Simulation summary

Within PBEsol, the (11-20) surface of AgIn [P-6m2] (6.3 Å film) is found to have a N(E) within ~0.2 eV of EF of 0.353 states/eV per atom.
Within PBEsol, the neutral iridium self-interstitial (Ir_i) in Ir2Pb2O7 pyrochlore (44-atom cell, from the pure elements) is found to have a formation energy E_f of 5.9 eV.
Within PBEsol, the (001) surface of ordered Hf0.5Ti0.5O2 [C2/m] (7.2 Å film) is found to have a γ_surf of 1.5 J/m2.
Within PBEsol, La2S2Te [Fmmm] is found to have a volume of 29 Å³/atom.
InGa3SbP3 [R3m] was studied in PBEsol+D3(BJ)-ATM, where its isotropic aggregate VP equals 5.068 km s⁻¹, its polycrystalline shear wave velocity equals 2.822 km s⁻¹ and its θD from the mean sound velocity equals 330.2 K.
Within PBEsol, AgCuGa2O4 [P-6m2] is found to have an a-axis length of 2.981 Å and a cell parameter along the c axis of 11.89 Å.
The (110) surface of IrCuAl2 [Cmme] (4.3 Å film) was studied in PBE+rVV10L, where its work function Φ equals 4.7 eV.
Within PBEsol, Zr2Ti2NbN5 [Immm] is found to have a calculated VBM–CBM gap of 0.0 eV.
The (100) surface of AlTaO4 [C2/m] (5.8 Å film) was studied in PBEsol, where its CBM depth below vacuum equals 3.3 eV.
Within PBEsol, Ta4Nb2O15 [Cm] is found to have a volume of 13 Å³/atom.
Pb3SiGe4 [P-43m] was studied in PBE, where its formation energy from the elements equals 0.2 eV per atom.
PdAu [Pm-3m] was studied in PET-MAD-S 1.6 (machine-learned potential), where its ΔE_mix vs. Im-3m Au and Im-3m Pd equals -95.21 meV per atom.
MoSi2C3 [Imm2] was studied in PBE, where its formation energy from the elements equals 0.2 eV per atom.
ordered In0.5Ga0.5P [Pmn21] was studied in PBEsol, where its ω_max(Γ) of the simulation cell equals 363.6 cm⁻¹.
Within r2SCAN, lead at the aluminum position (Pb_Al) (site 1 of 2) in ordered In0.4Al0.6As [C2] (1 in 9) is found to have a total spin magnetic moment of the cell of 0.917 μ_B and a maximum local spin moment of 0.085 μ_B.
Within PBEsol, the (11-20) surface of TaVN2 [P-6m2] (5.7 Å film) is found to have a N(E) within ~0.2 eV of EF of 0.526 states/eV per atom, a spin polarisation of the electronic states near the Fermi level of -5.68 % and a maximum local spin moment of 0.480 μ_B.
Within MS2, Hf4CN3 [Pm-3m] is found to have a N(E) within ~0.4 eV of EF of 0.273 states/eV per atom.
Within PBE, the (0001) surface of Fe4CoNi2 [R-3m] (17.2 Å film) is found to have a work function Φ of 3.9 eV.
A film with its surfaces parallel to the (001) planes of Co3Pd2 (about 8 Å thick ({210} on the underlying cubic axes), with Ni for the outermost Pd) was studied in LDA (VWN), where its calculated VBM–CBM gap equals 0.0 eV.
Within vdW-DF-C09, the (100) surface of LaFeSi [P4/nmm] (6.1 Å film) (remark: doubtful: it includes the strain energy of another functional's geometry) is found to have a γ_surf of 1.7 J/m2.
Within PBEsol, the (110) surface of PtPdSi2 [Pmc21] (9.2 Å film) (remark: doubtful: it includes the strain energy of another functional's geometry) is found to have a γ_surf of 1.3 J/m2.
Mg10ZnCdO12 [P-1] was studied in PBE+D3 (remark: doubtful: it includes the strain energy of another functional's geometry), where its ΔE_mix vs. C2/m Mg5ZnO6 and C2/m Mg5CdO6 equals 5.633 meV per atom.
Measurements on bulk ZnTe (F-43m) find a band gap of 2.3 eV (bulk). Within PBE0@PBE, the (110) surface of zincblende ZnTe (17.3 Å film) is found to have a calculated minimum direct energy gap of 3.203 eV.
ScInAlGaN4 [Imma] was studied in PBEsol, where its mean nearest-neighbour (NN) distance of gallium for a coordination number of 6 equals 2.148 Å.
Within HSE06@PBE, the (001) surface of LuN [Fm-3m] (4.7 Å film) is found to have an ionization potential of 3.8 eV.
Within BLYP, the (100) surface of lautite (CuAsS) [Pnma] (5.6 Å film) is found to have a CBM depth below vacuum of 3.9 eV.
A neutral germanium-on-silicon antisite defect (Ge_Si) (site 1 of 2) in Ge2Si [P3m1] (24-atom cell, Ge-rich) was studied in r2SCAN (remark: doubtful: it includes the strain energy of another functional's geometry), where its formation energy E_f equals 0.0 eV.
Experiment gives ZnS0.5Te0.5 (alloy) a band gap of 2.36 eV. Within PBE0@PBE, ordered ZnS0.5Te0.5 [R3m] is found to have a calculated largest energy gap near the Fermi level of 1.848 eV and a calculated electronic gap between occupied and empty levels of 1.848 eV.
A 2D sheet of MnS2 [P-1] (1 layer) was studied in PBE+D3(BJ), where its CBM depth below vacuum equals 5.1 eV.
Within PBE+D3(BJ), Cl substituting for S (next to 3 Mo) in MoVS4 [P-6m2] (1 in 16) is found to have an a-axis length of 3.137 Å, a cell parameter along the c axis of 11.69 Å, an average bond length at the dopant site (3 nearest neighbors) of 2.453 Å and a ΔV/V (per-atom volumes) of -1.393 %.
A neutral Nb-on-Te antisite (next to 3 Nb) in WNbSe2Te2 [P3m1] (24-atom cell, from the pure elements) was studied in PET-OMat-S (machine-learned potential) (remark: doubtful: it includes the strain energy of another functional's geometry), where its formation energy E_f equals 2.3 eV.
The (0001) surface of β-Ge3N4 [P63/m] (7.7 Å film) was studied in PBEsol (remark: doubtful), where its mean nearest-neighbour (NN) spacing equals 1.798 Å and its shortest interatomic distance equals 1.728 Å.